Simulation summary

[RPBE//rev-vdW-DF2] the reaction AlI* → Al* + I* on Al/Co-terminated CoAl(110) precovered with 5.5 P per nm², 0.91 nm² cell (remark: this method puts whole depositions too far uphill; the program warned about an electronic state): reaction energy E_rxn, non-interacting separate adsorbates = 1.19 eV
[r2SCAN+rVV10] amorphous SiO2 with a surface OH density of 4.1 nm⁻², band of the symmetric C-H stretch of CH3 bonded to N (2 modes per cell) at the reacting site before the step O-H* + (O)2Hf(C5H5)(NMe2)* → (O)3Hf(C5H5)* + HNMe2 (earlier: HfCp(NMe2)3 binds at O-H and loses NMe2 as HNMe2, then the grafted group loses NMe2 as HNMe2 to another O-H), slab model with a cell area of 1.5 nm² (remark: one small patch, and a learned potential made the glass): average bond length for the stretching mode = 1.099 Å, bond-projected interatomic force constant in Cartesian coordinates = 28.0 eV/Å²
[PBEsol on HSE06 geometries] sapphire (Al2O3), Co in an interstitial position, charge +1, spin 1, about S6 symmetry, nucleus: Al with 6 O at 1.84 to 2.01 Å and 1 Co at 2.18 Å, 2.18 Å from the atom with the most spin, mean of 2 alike: quadrupole coupling constant CQ(²⁷Al) = -6.07 MHz, ∫(ρ↑ − ρ↓) dV over the atom's Voronoi cell = -0.011 electrons
[HSE06] hexagonal La2O3 (P-3m1), N on O's site next to Si on La's site, charge +1, spin 1/2, on the O site with 6 La at a mean 2.73 Å, about Cs symmetry, nucleus: La with 6 O at 2.37 to 2.68 Å and 1 N at 2.69 Å, 2.69 Å from the atom with the most spin, mean of 2 alike (remark: this charge is never the stable one): ∫(ρ↑ − ρ↓) dV over the atom's Voronoi cell = -0.002 electrons, atomic d spin population ρd (PAW sphere) = -0.002 electrons
[r2SCAN+rVV10] bare β-Si3N4(0001), F atom (bonded to C; one of 3 alike) of intact adsorbed CF4, coverage 0.67 per nm² (remark: the surface is metastable, as it has a lower form; at best metastable, as a reacted form is lower): bond length d(F-C) = 1.30 Å, height along the surface normal, measured from the adsorbate-free slab's topmost heavy atom = 3.0 Å
[ωB97X-D3(BJ)] gaseous TeMe(OtBu)⁻, doublet, anion of: (tert-butoxo)(methyl)tellurium: zero-point energy = 4.362 eV
[HSE06 on r2SCAN geometries] Te-substituted GaAlAs2 (P-4m2, 3.12% of As atoms replaced, dopant density 6.8×10²⁰ cm⁻³), neutral dopants arranged periodically in an ordered alloy, fixed undoped r2SCAN cell, without spin-orbit interaction (remark: not checked against measurements; the sampled k-points may miss some valleys): penetration of the Fermi level into the conduction band of the impurity-free host with as many electrons in a uniform positive background = 0.395 eV
[PBEsol + Landauer transport] substitutional Co on the Al site at the Σ5(210)[001] symmetric tilt grain boundary of CsCl-type NiAl, 1.36 solute atoms/nm² (remark: the same calculation in r2SCAN missed its lab check on pure metals' clean boundaries; what a magnetic solute adds depends strongly on the functional; the functionals differ on the solute's moment; may not be converged): additional specific resistance due to the solute = 0.109 fΩ m², specific resistance = 0.892 fΩ m², average reflection probability R = 47.7 %, specific Landauer conductance (per unit area) = 0.5349 ×10¹⁵ S/m²
[r²SCAN] TaN (P-6m2), Cd migration by the vacancy mechanism, on N's site, paired with a vacancy of N (remark: this method missed its lab check; may not be converged with the cell's size; a structure wasn't relaxed in its final electronic state): Q at fixed vacancy concentration = 2.98 eV
[LC-ωPBE-D3(BJ)/SMD//B3LYP-D4] the aqueous cleavage of the W-O bond of WO2(OH)-OWO2OH (a cluster model of WO3) by H2PO4⁻, 3 further explicit waters, etchant at 1 mol/L, a path on which the metal first binds the new group (remark: this method missed its lab check; the metal has fewer neighbors than in many solids, so may react far more easily than its film; the metal may hold too few waters; ωB97M-V's barriers on metals are below measured ones; forms with a further bridge, which can be much lower, were left out): lg(k/s⁻¹) per bond from Eyring theory at 25 °C and c(etchant) = 1 mol/L = 5.6
[HSE06] 4H-SiC, Cl–As complex (Cl_C–As_Si), at the hexagonal Si site and the quasi-cubic C site, total magnetic moment 0 μB (charge +2) and 1 μB (charge +1), metastable state of charge +1: mass-weighted atomic displacement between the relaxed +2 and +1 charge states = 1.56 amu^½ Å, maximum displacement of any atom between the q = +2 and q = +1 geometries = 0.27 Å
[HSE06] Si, Mn–Au complex (Mn_i–Au_Si), charge 0, spin 2, about Cs symmetry, nucleus: Si with 4 Si at 2.32 to 2.36 Å, 4.83 Å from the atom with the most spin (remark: sensitive to the k-mesh; the isotropic part lacks core polarization): isotropic HFCC of ²⁹Si = -10.4 MHz, ²⁹Si anisotropic hyperfine parameter b (with A∥ = a + 2b) = -1.28 MHz
[HSE06 on r2SCAN geometries] As-doped ZnTe (F-43m, 6.25% of Te sites substituted, 1.1×10²¹ cm⁻³), periodically arranged neutral impurities, cell dimensions from r2SCAN+rVV10 for the undoped crystal, no spin-orbit interaction (remark: not checked against measurements): conduction valley offset ΔEL from the band edge (undoped host) = 0.398 eV, doping-induced shift of the L valley relative to the conduction band edge = 0.047 eV
[r2SCAN with semicore states] amorphous In-Ga oxide (In:Ga = 1:1), O atom (bonded to 3 In at 2.05 to 2.14 Å), defect-free, quenched sample 8 (remark: such values missed their lab check; a learned potential made the glass): ¹⁷O C_Q = 5.26 MHz
[transition-state theory with Eckart tunneling on PBE0-D3(BJ)//ωB97X-D3(BJ)] gas-phase formation of NbCl3I2 and HCl from NbCl4I and HI by protonolysis (remark: the same calculation in ωB97M-V missed its lab check on rates): log10(k∞/cm³ molecule⁻¹ s⁻¹) at 100 °C = -16.1, log10(k∞/cm³ molecule⁻¹ s⁻¹) at 200 °C = -15.6, log10(k∞/cm³ molecule⁻¹ s⁻¹) at 300 °C = -15.2, log10(k∞/cm³ molecule⁻¹ s⁻¹) at 400 °C = -14.9
[optB88-vdW//rev-vdW-DF2] Ni(iPr-dad)2 adsorbed on Al-terminated Ni2Al3(10-11), iPr-dad: 1,4-diisopropyl-1,4-diazabutadiene (remark: the same calculation in rev-vdW-DF2 missed its lab check on binding energies): G_ads (harmonic), 10 Pa, 200 °C = -1.25 eV, G_ads (harmonic), 10 Pa, 300 °C = -0.94 eV, G_ads (harmonic), 10 Pa, 400 °C = -0.63 eV
[PBE0-D3(BJ) on r2SCAN+rVV10 geometries] amorphous As2Se3, reaction Se-Se + H2O → Se-OH + H-Se of one molecule with one Se-Se bond, at one 2.46 Å bond picked for a low transition state, with the attacked Se bonded to 1 As and 1 Se, and the leaving Se to 1 As and 1 Se at an angle of 80° to the bond (remark: a learned potential made the glass): calculated Γ-point band gap of the cell before the molecule is introduced = 2.58 eV, calculated zone-centre energy gap of the cell before the neighbouring molecule reacts = 2.53 eV, calculated Γ-point band gap of the cell at the transition state = 2.55 eV, calculated supercell band gap at Γ in the product state = 2.60 eV
[LDA] α-In2Se3-type single layer of GaInSe2Te whose five atomic planes run Se, Ga, Te, In, Se from the bottom up, polar starting point (bottom metal in tetrahedra, top metal in octahedra), relaxed (remark: not checked against measurements; another form is lower than the polar one): in-plane lattice parameter a = 3.951 Å
[rev-vdW-DF2] CH2OH on the (111) surface of iridium precovered with 3.9 CO species per nm², periodic surface cell of 1.03 square nanometres: shortest C–Ir bond length between adsorbate and surface = 2.10 Å, shortest O–Ir bond length between adsorbate and surface = 2.25 Å, carbon–hydrogen bond length in the adsorbate = 1.10 Å, carbon–oxygen bond length in the adsorbate = 1.48 Å, oxygen–hydrogen bond length in the adsorbate = 0.98 Å
[rev-vdW-DF2] NiCp(NO) adsorbed on Ni/Si-terminated NiSi(111) precovered with 2.6 Si per nm², periodic surface cell of 1.16 square nanometres (remark: an adsorbed state may be short-lived): nickel–nitrogen bond length in the adsorbate = 1.98 Å, nitrogen–oxygen bond length in the adsorbate = 1.46 Å
[PBEsol] hydroxylated bixbyite Y2O3(111) slab carrying 3.1 bridge-bonded OH per nm², band of the symmetric Si-C stretch of CH3 bonded to Si (one mode per cell) at the reacting site after the step O-H* + SiMe3(NMe2) → O-SiMe3* + HNMe2, slab model with a cell area of 1.9 nm² (remark: not checked against measurements; the product may have lower forms): per-cell infrared absorption intensity for light polarized normal to the surface = 0.4 km/mol
[r²SCAN] sinoite (Si2N2O), P–P complex (P_Si–P_Si), in the q = 0 charge state: QTAIM charge of a single N atom 3.9 Å away from the defect centre = -2.25 e, QTAIM charge of a single N atom 4.1 Å away from the defect centre = -2.31 e
[r2SCAN+rVV10//rev-vdW-DF2] H elimination from adsorbed SiH3 to adsorbed SiH2 on Si-terminated IrSi(011) (lattice axes b < a < c) carrying 15.3 preadsorbed Si/nm², periodic surface cell of 1.57 square nanometres (remark: the same calculation in rev-vdW-DF2 missed its lab check on clean surfaces' barriers; the layer is metastable; the clean surface's value is doubtful): change in transition-state energy from the clean surface, with both energies relative to the gas = 1.01 eV
[r2SCAN+rVV10] hydroxylated monoclinic HfO2(-111), with 2.3 terminal OH and 2.3 bridging OH per nm², N atom (bonded to 2 C and Si) of intact adsorbed SiH2(NMe2)2, coverage 0.76 per nm² (remark: a bond of the surface opens): bond length d(N-C) = 1.45 Å, bond length d(N-Si) = 1.71 Å, height along the surface normal, measured from the adsorbate-free slab's topmost heavy atom = 1.7 Å
[HSE06 on r2SCAN geometries] amorphous GaZnO_x (Ga/Zn = 1/5), O atom (bonded to 1 Ga and 2 Zn; 2.83 Å from the defect) at interstitial H (charge +1; as a hydroxyl; nearest metals Zn at 2.5 Å, Ga at 2.5 Å, Zn at 2.5 Å, Zn at 2.6 Å and Zn at 2.7 Å) (remark: such values missed their lab check; a learned potential made the glass): ¹⁷O C_Q = 4.24 MHz
[rev-vdW-DF2//r2SCAN+rVV10] (110) MgF2, reaction Mg* + 2 F* + 2 Hdmae(g) → Mg vacancy + Mg(dmae)2(g) + 2 HF(g) (dmae = 2-dimethylaminoethoxide) at a top Mg atom (originally bonded to 5 F), in-plane supercell area: 1.58 nm2 (remark: r2SCAN+rVV10 missed its lab check on which materials etch): energy change of the overall reaction per etched atom = 5.40 eV
[HSE06] Al4Sb3As (P-43m), F on Sb's site, an ordered alloy (remark: a charge may not be stable): lower end of the stable charge-state range = -2 e
[r²SCAN] Aurivillius-phase SrBi2Ta2O9 (Cmc21), Be on Bi's site: dNN(Be–O) at q = +3 = 1.54 Å, displacement of Be from the lattice site in charge state +3 = 1.23 Å, dNN(Be–O) at q = -1 = 1.55 Å, displacement of Be from the lattice site in charge state -1 = 1.27 Å
[TASK on r2SCAN geometries] GaAlAs2 (P-4m2) with Zn on 3.12% of the Al sites (3.4×10²⁰ cm⁻³), ordered alloy, periodic array of neutral dopants, at the undoped r2SCAN lattice, no spin-orbit coupling (remark: not checked against measurements): EV − EF (undoped host with the same number of holes in jellium) = 0.126 eV
[r²SCAN] amorphous In-Ga-Zn oxide (In:Ga:Zn = 1:1:2), O atom (bonded to 2 In and 2 Zn; 3.24 Å from the defect) at an O vacancy (charge +2; the missing O was bonded to 2 In and 2 Zn; nearest metals Zn at 2.3 Å, In at 2.3 Å, In at 2.4 Å, Zn at 2.9 Å and Zn at 3.2 Å) (remark: such values missed their lab check; a learned potential made the glass; includes a lasting rearrangement of the glass; the sign means little, as η is near 1): ¹⁷O C_Q = 2.10 MHz, electric field gradient asymmetry parameter = 0.93
[r2SCAN + one-dimensional multiphonon theory with HSE06 coupling] GaN, Si–Ca complex (Si_Ga–Ca_Ga), N↑ − N↓ equivalent to 1 μB at q = +1 and 0 μB at q = 0 (remark: one charge would lose its carrier to a band; such values missed their lab check badly, and real capture can be far faster): hole capture cross-section σp at 300 K via direct multiphonon emission, defect charge q = 0 before capture = 1.6e-17 cm²
[HSE06 on r2SCAN+rVV10 geometries] wurtzite ZnO with Al on 12.5% of the cation sites and compensating vacancies on 6.25% of the cation sites, stress-free, one quasi-random Zn39Al6O48 cell, uniform polarization reversal through the layered hexagonal structure: calculated band gap Eg (at the transition state) = 2.93 eV